Simulation summary

## H-covered Si(001)-(2×1) with rebonded SB step edges, apart from the reacting sites, reaction GeH4(g) → GeH3* + H* (dissociative adsorption; GeH3 goes to the Ge atom and H to the Si atom) at two neighbouring rebonded atoms at a step's foot (bare Si and bare Ge), 4.73 nm² slab cell
transition-state theory on HSE06-D3(BJ)//r2SCAN+rVV10 results
remark: r2SCAN+rVV10 missed its lab check on barriers
log10[k(1000 °C)/s⁻¹], starting from the adsorbed state: 11.5

## *CH3Cl → *CH3 + *Cl over Mo(110)
harmonic transition-state theory on r2SCAN+rVV10//rev-vdW-DF2 results
remark: the same calculation in rev-vdW-DF2 missed its lab check on barriers
log10 k_fwd (s⁻¹) at 200 °C: 12.2
log10 k_fwd (s⁻¹) at 300 °C: 12.4
log10 k_fwd (s⁻¹) at 400 °C: 12.6
lg(k_rev/s⁻¹) at 300 °C, site-normalised, unit coverages: -11.1
log10 of the reaction probability per incident gas molecule at 300 °C: 0.0

## adsorbate-free Si(001)-(2x1), band of the symmetric Si-H stretch of SiH2 bonded to C and Si (one mode per cell) at the reacting site after the step Si2H6(g) → Si2H5* + H* (at the two atoms of one dimer (bare Si and bare C)), lateral cell size 2.4 nm²
DFT (PBEsol) results
remark: the product may have lower forms
ω_harm: 2098 cm-1

## TS3 of the aqueous Si(NH2)2F-NHSiH3 + HF2⁻ reaction (Si–N cleavage, cluster model of SiN_x), 4 further explicit waters, etchant at 1 mol/L, associative path; at this point: Si-F forms
B3LYP-D4/C-PCM results
silicon–nitrogen separation along the bond to the leaving group: 1.755 Å
imaginary frequency (absolute value): 107 cm-1
d(Si–F) of the forming bond: 2.329 Å
angle of the bond being formed to the leaving-group bond: 173 °

## Pca2₁ Hf0.5Zr0.5O2 with 6.25% V on cation sites and 3.12% N on anion sites, zero stress, single Hf15Zr15V2O62N2 SQS cell, homogeneous polarization switching with polar and spacer layers interchanged
DFT (r2SCAN) results
remark: not checked against measurements; another path to the same state is lower
polarisation switching barrier: 45.3 meV per formula unit

## zinc-blende GaAs (F-43m), Zn on Ga's site, in the growth that favours it most, with chemical potentials relative to the elements of -0.22 eV for Zn and -0.68 eV for Ga
r2SCAN with HSE06 band edges + a hydrogenic model with r2SCAN's band mass results
remark: not checked against measurements
charge-state 0 formation energy (E_F at the VB maximum): 0.51 eV

## α-quartz silicon dioxide, Zn_Si defect, spin magnetic moments of 2 and 1 μB in charge states +2 and +1, respectively
hybrid DFT (HSE06) results
remark: it has rearranged away from the named sites; the same atoms are lower as another defect; the spin is unsure; such energies were too low in their lab check
E_em for electron capture at q = +2 (vertical, if radiative): 6.22 eV
vertical photoionisation energy for hole release from charge state +2: 1.60 eV

## In3Pd2 (P-3m1)
r2SCAN + Boltzmann transport results
remark: this method missed its lab check
electron-phonon resistivity at 295 K along [100]: 7.68 μΩ-cm
ρ_c(295 K), phonon-limited: 11.8 μΩ-cm
orientationally averaged phonon-limited resistivity at 295 K: 8.68 μΩ-cm

## the gas-phase ligand exchange Ga(CH3)3 + BH3 → GaH(CH3)2 + BH2CH3
PBE0-D3(BJ)//ωB97X-D3(BJ) results
remark: not checked against measurements
Δ_rH(298 K): -27.1 kJ/mol

## the reaction CH3N(CH3)CH2CHN(C)CH3* → CH3N(CH2)CH2CHN(C)CH3* + H* on Al/Co-terminated CoAl(110)
harmonic transition-state theory on RPBE//rev-vdW-DF2 results
log10 k_fwd (s⁻¹) at 200 °C: 5.0
log10 k_fwd (s⁻¹) at 300 °C: 6.4
log10 k_fwd (s⁻¹) at 400 °C: 7.4
lg(k_rev/s⁻¹) at 300 °C, site-normalised, unit coverages: 3.9

## AlH(CH3)2 adsorbed on Al/Rh-terminated RhAl(110)
optB88-vdW//rev-vdW-DF2 results
remark: the same calculation in rev-vdW-DF2 missed its lab check; a bond is so stretched that an adsorbate may be little more than its pieces
energy of adsorption (negative = exothermic): -2.36 eV
formation energy referenced to solid Al and gas-phase CH4 and H2: -0.75 eV

## Na in place of Li at the 180° domain wall on (11-20) in R3c LiNbO3, the Y wall, charge 0, defect at (0.25, 0.25, 0.25) of the non-polar parent's rhombohedral cell, one defect per 82 Å² of wall
r2SCAN on r2SCAN+rVV10 geometries results
remark: not checked against measurements
easier-direction activation barrier for a domain-wall step across the defect: 0.148 eV
activation energy of the single wall step that crosses the defect, taken in the harder direction: 0.195 eV
highest overall energy barrier for domain-wall motion past the defect in the easier direction: 0.241 eV
overall energy barrier for the domain wall to pass the defect, harder direction: 0.262 eV
energy barrier for moving the defect-free domain wall over the same wall area: 0.214 eV

## alpha-aluminium oxide (R-3c), Ge_Al defect, charge state +1
DFT (r2SCAN) results
Ge–O distance to the 3 nearest O neighbors: 1.85 Å
force constant k of the Ge–O stretch (3 nearest O atoms): 11.5 eV/Å²
Ge–O distance (4th to 6th nearest O atoms): 1.96 Å
bond-stretching force constant k between Ge and its 4th through 6th closest O atoms: 4.5 eV/Å²

## moly disilicide (I4/mmm), isolated [110] nanowire with a diameter of 1.26 nm, made, wire stoichiometry Mo14Si28, 42 atoms in the 1D unit cell
DFT (r2SCAN) results
remark: magnetic here, unlike the bulk, perhaps spuriously; functionals differ widely on its moments; its moments gain little, and may vanish with more k-points
max. site magnetic moment: 1.13 μ_B
lowest signed atom-resolved magnetic moment (positive along the largest moment): -0.21 μ_B
net magnetic moment per 42-atom cell (sum of atomic moments): 2.86 μ_B

## regular Al-O bond near the interface of Al2O3 on As-terminated In0.5Ga0.5As(001), 1.0 Å into the amorphous Al2O3 from interface 1, the upper As-terminated (001) face of In0.5Ga0.5As against Al2O3, total charge 0, reaction: Al-O + H2 → Al-H + H-O
DFT (r2SCAN) results
remark: one path at one site in one model; the bonds that change differ from those named; only H's modes are counted; not checked against measurements
forward-barrier shift from zero-point motion with hydrogen: 0.046 eV
zero-point vibrational energy (ZPVE) correction to the forward barrier height, deuterium case: 0.033 eV
zero-point energy correction to the reverse barrier for hydrogen: -0.093 eV
ΔZPE of the reverse barrier with deuterium: -0.066 eV
ΔZPE of reaction for H: 0.139 eV
ΔZPE of reaction for D: 0.099 eV

## Al⁺ + NH3 + 2e⁻ product channel in the electron ionization of gas-phase Al(NH3)
CCSD(T)//ωB97X-D3(BJ) results
remark: not checked against measurements; a structure keeps a stray imaginary mode
thermochemical threshold at 0 K: 6.45 eV

## the gas-phase dissociative electron attachment e⁻ + Mo(NtBu)Br2 → MoBr2⁻ + NtBu
B2GP-PLYP-D3(BJ)//ωB97X-D3(BJ) results
remark: not checked against measurements
thermochemical threshold at 0 K: 2.76 eV

## Rh4 cluster adsorbed on the clean (-111) surface of monoclinic HfO2, before reaction with the surface
rev-vdW-DF2 results
remark: the same calculation in r2SCAN+rVV10 missed its lab check
energy of the heaped or upright form less the flat-lying form: -0.63 eV

## tetragonal HfO2 in P42/nmc with Gd at 6.25% and Si at 3.12% of the cation sites and O vacancies at 1.56% of the O sites for charge neutrality, relaxed lattice parameters and positions (zero stress), one Hf29Gd2SiO63 SQS, no configurational averaging
DFT (PBEsol) results
remark: not checked against measurements; 4f levels left out
theoretical VBM–CBM gap (counting any defect levels): 4.39 eV

## adsorbed atomic Zr on Si/Zr-terminated ZrSi2(001) (C49 structure), non-reconstructed surface
DFT (r2SCAN) results
remark: not checked against measurements; its lowest form is Zr on Si's site plus Si adatom; a lower path may exist; uses lower magnetic states in which it wasn't relaxed; this ideal face wouldn't be stable in equilibrium
Vineyard attempt frequency across [100]: 10 THz
magnitude of the imaginary frequency at the saddle point, across [100]: 2.3 THz

## the gas-phase abstraction SiBr4 + CH3 → SiBr3 + CH3Br
ωB97M-V//ωB97X-D3(BJ) results
Δ_rH(298 K): 77.7 kJ/mol
reaction Gibbs energy Δ_rG at 100 °C and 1 bar: 66.8 kJ/mol
reaction Gibbs energy Δ_rG at 200 °C and 1 bar: 64.1 kJ/mol
reaction Gibbs energy Δ_rG at 300 °C and 1 bar: 61.6 kJ/mol
reaction Gibbs energy Δ_rG at 400 °C and 1 bar: 59.2 kJ/mol

## tantalum disilicide (P6_222), Ag diffusion by exchange with a vacancy, at a Ta lattice site with a paired Ta vacancy, rich limits bounded by the pure elements or by spontaneously forming vacancies, no competing compounds included
RPBE on r2SCAN geometries results
remark: the same calculation in r2SCAN missed its lab check; an upper bound; a lower path may be missing; diffusion in real samples may be far faster
Q with thermal equilibrium vacancies (Ta-rich limit): 8.11 eV
Q with thermal equilibrium vacancies (Si-rich limit): 6.77 eV

## TiO2/GeO2 superlattice (rutile phase, (001) stacking), alternating 2 and 2 cation layers, stress-free, space group P-421m
r2SCAN+rVV10 results
remark: not checked against measurements
Ge effective coordination number: 6
maximum displacement of germanium atoms from their ideal sites: 0.02 Å
maximum displacement of oxygen atoms from their ideal sites: 0.05 Å

## gas-phase ligand exchange MoH2Cp2 + SiH2Cl2 → MoHCp2Cl + SiH3Cl
r2SCAN-D4//ωB97X-D3(BJ) results
remark: not checked against measurements
Δ_rH(298 K): 32.7 kJ/mol

## substrate-free Hf0.5Zr0.5O2 film with a thickness of 4 cation layers, cut parallel to the (111) plane of the polar Pca21 crystal, polar axis: c, ordering: alternate Hf/Zr planes, supercell: 1×2, O²⁻ transferred from negative to positive face: 1 per 91 Å²
one-shot HSE06 on r2SCAN+rVV10 orbitals and geometries results
remark: not checked against measurements; the k-mesh can miss a band edge
ionisation energy E_I on the P+ side: 7.76 eV
ionization energy of the negative polar surface: 7.58 eV
EA of the positively polarized surface: 2.33 eV
EA (negative polar face): 2.15 eV
theoretical VBM–CBM gap (counting any surface states): 5.43 eV

## amorphous mixed oxide of indium, gallium and zinc in the atomic proportions 3:1:2, 12 Ga atoms, melt-quench model no. 5, without defects
LAK on r2SCAN geometries results
remark: such values missed their lab check; a learned potential made the glass
avg. ⁷¹Ga QCC magnitude (C_Q, all sites): 17.8 MHz
mean absolute ⁷¹Ga C_Q of the 10 GaO4 sites: 16.2 MHz

## tetragonal SrTiO3 (I4/mcm), Cu on Ti's site, charge -1, spin 1, about C1 symmetry, nucleus: Cu with 6 O at 1.97 to 2.00 Å, part of the defect and with the most spin
r2SCAN on HSE06 geometries results
remark: transition-metal guests' couplings missed their lab check; much of the isotropic part may be the PAW potential's error; some of the distortion may be the host's own; the orbital term is left out, and may be large
isotropic ⁶³Cu HFCC: -237 MHz

## Ru(0001) (clean surface), reacted ClF3 (split into Cl (on Ru) and 3 × F (on Ru)), at a coverage of 0.99/nm²
r2SCAN on r2SCAN+rVV10 geometries results
remark: other products may be lower
work function with the adsorbate present: 5.39 eV

## Σ3 (55-1)/(117)[1-10] asymmetric tilt grain boundary in rock-salt TaC
DFT (r2SCAN) results
remark: not checked against measurements; a lower structure may exist
grain boundary energy: 1.77 J m⁻²
interface excess volume per area: 0.10 Å

## GaN(0001) with a mixed termination of 75% Ga–OH and 25% Ga–H2O, after Cl replaces 8.6 × 10¹⁴ OH per cm², lateral cell area of 1.05 nm²
r2SCAN+rVV10 results
remark: a rebuilt layer, which a real surface needn't reach; the polar slab has an unscreened field; the starting surface has a lower form
mean Bader charge on the unmodified surface, lifted Ga bonded to 2 added Cl: 1.74 e
average Bader charge after modification on lifted surface Ga bonded to 2 added Cl: 1.83 e

## interstitial Na in a-SiCN:H with 39 at.% H, q = +1 e, averaged over the simulation cells
DFT (r2SCAN) results
remark: the glass is a bond-switching model
Bader charge on the sodium (Na) atom at the migration transition state: 0.91 e
total magnetic moment at the transition state of migration: 0 μ_B
closest-atom distance from Na in the transition-state configuration for migration: 2.29 Å
host strain energy at the saddle point of the hop: 0.38 eV

## gaseous styrene
ωB97M-V//ωB97X-D3(BJ) results
change in cation energy upon geometry optimization from the neutral structure: -0.17 eV